Compound; Space group; Case; Method; Remark; Result
Ba3Rh2Zn7; I4/mmm, no. 139; -; DFT-r2SCAN; -; "crystal density 5.67 g/cm3; E_hull (compound itself excluded from the hull) 57 meV atom⁻¹; atomisation energy per atom 2.58 eV/atom; total DOS at the Fermi energy 0.43 per eV per atom"
CaSm2Mo4O16; C2/c; (001) surface; HSE06, as a correction to r2SCAN; "the crystal distorts in a learned potential; 4f levels left out"; "HSE06 electron affinity 3.23 eV; ionization energy of the lowest-energy surface (HSE06) 8.18 eV"
Sc2Zr5O13; R3; -; DFT-PBEsol; -; formation enthalpy -3.52 eV/atom
PtPb2; I4/mcm, no. 140; (110)-oriented surface; DFT-r2SCAN; -; work function Φ 3.88 eV
BaAs2P; C2/m; -; DFT-r2SCAN; -; calculated VBM–CBM gap 0.00 eV
MgZn2S3; Cc, no. 9; -; r2SCAN+rVV10; -; "shear modulus of elasticity 29 GPa; E 76 GPa"
lanthanum hafnate pyrochlore; -; (331)-oriented surface; DFT-r2SCAN; -; E_surf 1.33 J m-2
Zr5Sn3N; P6_3/mcm, no. 193; -; DFT-r2SCAN; -; bulk modulus K 127 GPa
La2Ni; C2/m; (10-1) surface; DFT-r2SCAN; -; E_surf 0.63 J m-2
double perovskite Sr2LuBiO6; -; -; G0W0 with spin-orbit coupling; -; calculated VBM–CBM gap 3.75 eV
CuAlSiTe4; I-4; -; the study of doping limits (r2SCAN, against HSE06's band edges); -; "E_CBM − E_pin for n-type doping 0.69 eV; lowest Fermi level attainable by p-type doping, referenced to the VBM 0.30 eV; higher of the two doping limits, each measured into the gap from its band edge 0.69 eV"
Ca3PI3; I4_132, no. 214; -; PBEsol, at the ground state's structure; -; predicted Ce³⁺ 5d level position below the host CBM 0.62 eV
Y2HgTl; Fm-3m, no. 225; (110)-oriented surface; DFT-r2SCAN; -; work function Φ 3.63 eV
ScPt2In2; P-3m1, no. 164; -; DFT-PBEsol; -; formation enthalpy -0.80 eV/atom
YSc2AsTe3; P2_1/m, no. 11; (001)-oriented surface; DFT-r2SCAN; on (001), O next to Sc and Y, H to Te; r²SCAN co-adsorption energy of adjacent H2O fragments -1.41 eV
Ti3GeO8; C222, no. 21; -; DFT-r2SCAN; -; "crystal density 4.25 g/cm3; E_hull (compound itself excluded from the hull) 29 meV atom⁻¹; atomisation energy per atom 6.29 eV/atom"